Computed values

| formula | symmetry | case | theory | result |
|---|---|---|---|---|
| VHf₂N₃ | P2₁/m | FM | GGA-PBEsol | unit-cell edge length a 5.335 Å; lattice parameter b 3.109 Å; c-axis lattice parameter 7.599 Å; mass density 11.86 g/cm³; nearest-neighbor distance averaged over all atoms 2.153 Å; angle between the a and c axes of the conventional cell 90.88 ° |
| WGeSi | I4mm | - | GGA-PBE | density of states within about 0.2 eV of the Fermi energy 0.177 states/eV per atom |
| GeSiN2O | Cm | -1.5% biaxial strain in the (001) plane | DFT-LDA | E_strained − E_unstrained 4.938 meV atom⁻¹; direction-averaged in-plane stress σ_ip (positive for tension) -3.993 GPa |
| Mo | P6₃/mmc | - | WC | N(E_F) 1.292 states/eV per atom; average electron speed at the Fermi level 5.289 10⁵ m/s |